MoNbS₄, two-dimensional crystal by GGA-PBEsol → lattice constant a 3.233 Å, lattice constant b 5.603 Å, mean distance to the nearest neighbour 2.410 Å, height between the outermost atoms 3.117 Å
C16 NiZr₂ by r²SCAN → lattice constant a 6.469 Å, lattice constant c 5.245 Å, density 7.298 g/cm³, mean distance to the nearest neighbour 2.708 Å, shortest distance from Ni to its first shell of neighbours 2.622 Å, longest distance from Ni to its first shell of neighbours 2.751 Å; vs measured: a = 6.49, c = 5.252 Å, density = 7.234 g/cm³ (single crystal, 293 K)